Calculated properties

monoclinic HfO2 (P21/c), Ca on Hf's site, charge -1, spin 1/2, about C1 symmetry, nucleus: Hf with 7 O at 2.05 to 2.24 Å, 3.84 Å from the atom with the most spin | DD-PBE0 on HSE06 geometries (remark: this charge is never the stable one) | net spin within the atom's Voronoi cell -0.001 electrons